DFT results

bare Mo(110), reaction Ru(EtCp)2 → C14H17Ru* + H* (by C-H scission; Ru(EtCp)2 = bis(ethylcyclopentadienyl)ruthenium) at a full inhibitor layer of bis(dimethylamino)dimethylsilane (bound by SiMe2(NMe2)2 → SiC6H17N2* + ½ H2; 2.0 per nm²), 1.54 nm² cell; r2SCAN+rVV10 (remark: an unconfirmed saddle; the inhibitors move aside, over an unknown barrier); Bader charge on the reacting Mo atom in the transition state 0.17 e; Bader charge on the reacting C atom in the transition state -0.28 e; Bader charge on the reacting H atom in the transition state -0.12 e